We ran HSE06 on Cu₂SrGeSe₄ (Ama2, orthorhombic) and found that its calculated smallest direct gap is 1.86 eV. We ran vdW-DF-cx on 3R-NbSe2 (R3m) and found that its interlayer sliding barrier is 1.80 meV/Å^2 and its energy barrier for interlayer sliding at the more resistant gap if two exist is 1.80 meV/Å^2. When TaMoTe₄ (tantalum molybdenum telluride) (Pmma, orthorhombic) is calculated with r²SCAN+D4, the net spin moment is 0.00 μ_B/atom. We ran r²SCAN+rVV10 on NaMg2InTe4 (I-42m) and found that its theoretical density is 4.09 g/cc, its formation energy ΔE_cp relative to the most competing phases is 24 meV/atom and its cohesive energy per atom is 3.02 eV atom⁻¹. When BiAsO4 (I41/amd) is calculated with a fit to the RPA's screening (on r²SCAN's bands), the inverse screening length is 1.32 Å⁻¹. When AgNb₂O₆ (silver niobium oxide) (Pbcn, orthorhombic) is calculated with r2SCAN, the incompressibility is 125 GPa. When Nb₃Co₂Si (niobium cobalt silicide) (Fd3̄m, cubic) is calculated with r2SCAN, the max. atomic moment is 1.22 Bohr magnetons, the spontaneous magnetization is 0.32 T, the magnitude of the spin polarisation of the Fermi-level density of states is 23 % and the ferromagnetic stabilization energy relative to the lowest competing magnetic order is 10.2 meV per magnetic atom. We ran HSE06 on K₂₇Li₅Si₃₂ (potassium lithium silicide) (P1, triclinic) and found that its volume per atom is 30.4 Å^3/atom.